DFT results

MAX-phase Nb<sub>2</sub>GaC, substitutional Cl on the C site, 1 out of 8
functional: DFT (LDA)
remark: doubtful: it includes the strain energy of another functional's geometry
substitutional energy: 3.2 eV

VTi<sub>3</sub>C<sub>3</sub>N (space group R3m, No. 160), substitutional As on the N site, 1 out of 4
functional: DFT-PBEsol
substitutional energy: 5.1 eV

NbS3-I (space group P-1), Na substituting for Nb (site 1 of 2), 1 in 8
functional: r²SCAN+D3(BJ)
substitutional energy: 2.2 eV

Sr<sub>2</sub>IrCuO<sub>6</sub> (space group I4/m, No. 87), substitutional Mn on the Cu site, 1 out of 5
functional: DFT (r2SCAN)
remark: not the ground state
substitutional energy: -3.9 eV

Y3ScPt12 (space group P4/mmm), Ca substituting for Y (site 2 of 2), 1 in 6
functional: vdW-DF2
remark: doubtful: it includes the strain energy of another functional's geometry
substitutional energy: 1.2 eV

WMoSeTe<sub>3</sub> (space group P3m1, No. 156), substitutional Fe on the Mo site (site 1 of 2), 1 out of 6
functional: rVV10
substitutional energy: 1.5 eV

ZrAuGe<sub>2</sub> (space group P4/mmm, No. 123), substitutional Pd on the Au site, 1 out of 8
functional: PET-OMat-S (machine-learned potential)
substitutional energy: -0.7 eV

YRh<sub>3</sub>P (space group I4mm, No. 107), substitutional Pt on the Rh site (12-fold site), 1 out of 15
functional: DFT-PBEsol
substitutional energy: -0.3 eV

IrNiSe<sub>4</sub> (space group C2/m, No. 12), substitutional S on the Se site (next to 2 Ir and 1 Ni), 1 out of 24
functional: r²SCAN+D3(BJ)
substitutional energy: -0.2 eV

body-centered cubic V, Bi at a substitutional site, 1 out of 32
functional: DFT-PBEsol
substitutional energy: 0.6 eV

In<sub>7</sub>P<sub>6</sub>As (space group Imm2, No. 44), substitutional Ge on the In site (site 3 of 4), 1 out of 14
functional: PET-OMAD-S (machine-learned potential)
substitutional energy: 0.5 eV

Mg3N2 (space group Ia-3), Ni substituting for Mg, 1 in 24
functional: MS-PBEl
remark: doubtful: it includes the strain energy of another functional's geometry
substitutional energy: 2.4 eV